According to r2SCAN+rVV10, AsIF3 (Pc, #7) has a 400–700 nm absorption cross section per volume of a sphere in water in the small-particle limit of 23 μm²/μm³ and a 700–1350 nm absorption cross section per volume of a sphere in water in the small-particle limit of 13 μm²/μm³.